Computed values

the gas-phase dissociative ionization e⁻ + SnF(OH)3 → SnF(OH)2⁺ + OH + 2 e⁻
functional: r²SCAN-D4//ωB97X-D3(BJ)
remark: not checked against measurements
thermodynamic threshold energy at 0 K: 12.28 eV

gas-phase dissociative ionization e⁻ + TiEtCl3 → TiCl3 + C2H5⁺ + 2 e⁻
functional: PBE0-D3(BJ)//ωB97X-D3(BJ)
remark: not checked against measurements
thermodynamic threshold energy at 0 K: 10.20 eV

gas-phase ion-pair formation e⁻ + WO2H(OiPr) → WO2(OiPr)⁺ + H⁻ + e⁻
functional: B2GP-PLYP-D3(BJ)//ωB97X-D3(BJ)
remark: not checked against measurements
thermodynamic threshold energy at 0 K: 11.23 eV

AlI2 + Br⁺ + 2e⁻ channel in the electron ionization of gas-phase AlBrI2
functional: PBE0-D3(BJ)//ωB97X-D3(BJ)
remark: not checked against measurements
thermodynamic threshold energy at 0 K: 15.77 eV

dissociative ionization of gas-phase CoClBr2 by electron impact to give CoBr2⁺ + Cl + 2e⁻
functional: r²SCAN-D4//ωB97X-D3(BJ)
remark: not checked against measurements; a ground state's spin is unsure
thermodynamic threshold energy at 0 K: 12.13 eV

dissociative electron ionisation of isolated CF3CH2CH3 (products: CF3CH2, CH3⁺, 2 e⁻), parent molecule: 1,1,1-trifluoropropane
functional: r²SCAN-D4//ωB97X-D3(BJ)
thermodynamic threshold energy at 0 K: 13.75 eV

the gas-phase dissociative electron attachment e⁻ + SbO2(OH) → SbO(OH) + O⁻
functional: CCSD(T)//ωB97X-D3(BJ)
remark: not checked against measurements
thermodynamic threshold energy at 0 K: 0.93 eV

ion-pair production in the gas phase (e + GeH(NH2)2 → Ge(NH2)2⁺ + H⁻ + e)
functional: r²SCAN-D4//ωB97X-D3(BJ)
remark: not checked against measurements
thermodynamic threshold energy at 0 K: 9.12 eV

reaction SiH(NH2)3(g) + e⁻ → Si(NH2)3(g) + H⁻(g)
functional: r²SCAN-D4//ωB97X-D3(BJ)
remark: not checked against measurements
thermodynamic threshold energy at 0 K: 3.14 eV

gas-phase dissociative electron attachment e⁻ + SiCpH → SiCp + H⁻
functional: B2GP-PLYP-D3(BJ)//ωB97X-D3(BJ)
remark: not checked against measurements
thermodynamic threshold energy at 0 K: 2.55 eV

gas-phase negative ion formation via e⁻ + SeCl(SH) → Se(SH)⁻ + Cl
functional: PBE0-D3(BJ)//ωB97X-D3(BJ)
remark: not checked against measurements
thermodynamic threshold energy at 0 K: 0.56 eV

gas-phase dissociative ionization e⁻ + SiMe2(SiMe3) → SiMe(SiMe3)⁺ + CH3 + 2 e⁻
functional: r²SCAN-D4//ωB97X-D3(BJ)
remark: not checked against measurements
thermodynamic threshold energy at 0 K: 9.79 eV

MoO(OH)2 + O⁺ + 2e⁻ channel in the electron ionization of gas-phase MoO2(OH)2
functional: r²SCAN-D4//ωB97X-D3(BJ)
remark: not checked against measurements; a ground state's spin is unsure
thermodynamic threshold energy at 0 K: 20.56 eV

gas-phase ion-pair formation e⁻ + SiPhF3 → SiPhF2⁺ + F⁻ + e⁻
functional: B2GP-PLYP-D3(BJ)//ωB97X-D3(BJ)
remark: not checked against measurements
thermodynamic threshold energy at 0 K: 10.62 eV

gas-phase DI process e⁻ + Ta(OH)3 → 2e⁻ + Ta(OH)2⁺ + OH
functional: CCSD(T)//ωB97X-D3(BJ)
remark: not checked against measurements; a ground state's spin is unsure
thermodynamic threshold energy at 0 K: 12.35 eV

gas-phase H⁺ formation via e⁻ + ReH → Re + H⁺ + 2e⁻
functional: CCSD(T)//ωB97X-D3(BJ)
remark: not checked against measurements
thermodynamic threshold energy at 0 K: 15.62 eV

the gas-phase ion-pair formation e⁻ + TaOCl3 → TaCl3⁺ + O⁻ + e⁻
functional: r²SCAN-D4//ωB97X-D3(BJ)
remark: not checked against measurements
thermodynamic threshold energy at 0 K: 14.25 eV

Rh(CO)3 + Cl⁺ + 2e⁻ channel in the electron ionization of gas-phase RhCl(CO)3
functional: r²SCAN-D4//ωB97X-D3(BJ)
remark: not checked against measurements
thermodynamic threshold energy at 0 K: 16.67 eV

the gas-phase dissociative ionization e⁻ + C2H5I → CH3CHI + H⁺ + 2 e⁻, parent molecule: iodoethane
functional: CCSD(T)//ωB97X-D3(BJ)
thermodynamic threshold energy at 0 K: 17.77 eV

the gas-phase dissociative electron attachment e⁻ + Hacac → acac⁻ + H, parent molecule: acetylacetone (enol), acac: the neutral radical of the acetylacetonato ligand
functional: r²SCAN-D4//ωB97X-D3(BJ)
remark: not checked against measurements
thermodynamic threshold energy at 0 K: 1.26 eV

the gas-phase ion-pair formation e⁻ + Ta(NEt2) → Ta⁻ + NEt2⁺ (rearranged) + e⁻
functional: CCSD(T)//ωB97X-D3(BJ)
remark: not checked against measurements; an atom's spin-orbit lowering may be too small
thermodynamic threshold energy at 0 K: 8.67 eV

gas-phase ion-pair formation e⁻ + VCp → V⁺ + Cp⁻ + e⁻
functional: B2GP-PLYP-D3(BJ)//ωB97X-D3(BJ)
remark: not checked against measurements
thermodynamic threshold energy at 0 K: 8.34 eV

gas-phase dissociative ionization e⁻ + Si(OH)(OEt)2 → Si(OEt)2 + OH⁺ + 2 e⁻
functional: r²SCAN-D4//ωB97X-D3(BJ)
remark: not checked against measurements
thermodynamic threshold energy at 0 K: 16.54 eV

gas-phase dissociative electron attachment e⁻ + TeMe(SH) → Te(SH) + CH3⁻
functional: ωB97M-V//ωB97X-D3(BJ)
remark: not checked against measurements
thermodynamic threshold energy at 0 K: 2.12 eV

dissociative electron ionisation of isolated Sn(SiH3)4 (products: Sn(SiH3)3, SiH3⁺, 2 e⁻)
functional: ωB97M-V//ωB97X-D3(BJ)
remark: not checked against measurements
thermodynamic threshold energy at 0 K: 10.73 eV

DEA reaction of an isolated Ta(SH) molecule yielding Ta⁻ and neutral SH
functional: ωB97M-V//ωB97X-D3(BJ)
remark: not checked against measurements; a ground state's spin is unsure; an atom's spin-orbit lowering may be too small
thermodynamic threshold energy at 0 K: 3.41 eV

the gas-phase dissociative electron attachment e⁻ + ZnF(NH2) → Zn(NH2)⁻ + F
functional: CCSD(T)//ωB97X-D3(BJ)
remark: not checked against measurements
thermodynamic threshold energy at 0 K: 4.27 eV

gas-phase negative ion formation via e⁻ + MoFCl2 → MoFCl⁻ + Cl
functional: ωB97M-V//ωB97X-D3(BJ)
remark: not checked against measurements
thermodynamic threshold energy at 0 K: 2.21 eV

the gas-phase dissociative ionization e⁻ + GeH2Et → GeH2⁺ (as loosely held pieces) + C2H5 + 2 e⁻
functional: PBE0-D3(BJ)//ωB97X-D3(BJ)
remark: not checked against measurements
thermodynamic threshold energy at 0 K: 10.85 eV

gas-phase dissociative ionization e⁻ + WO2H(OiPr) → WO2(OiPr) + H⁺ + 2 e⁻
functional: ωB97M-V//ωB97X-D3(BJ)
remark: not checked against measurements
thermodynamic threshold energy at 0 K: 16.90 eV

the gas-phase dissociative ionization e⁻ + RuOCl3 → RuCl3⁺ + O + 2 e⁻
functional: ωB97M-V//ωB97X-D3(BJ)
remark: not checked against measurements
thermodynamic threshold energy at 0 K: 13.60 eV

PCl3 + O⁺ + 2e⁻ channel in the electron ionization of gas-phase POCl3
functional: r²SCAN-D4//ωB97X-D3(BJ)
remark: not checked against measurements
thermodynamic threshold energy at 0 K: 19.03 eV